First-principles data

## La3Pd6Zn2Al (P-3m1, #164), (10-10) surface, film thickness 4.9 Å
DFT-PBEsol results
E_surf: 1.14 J m⁻²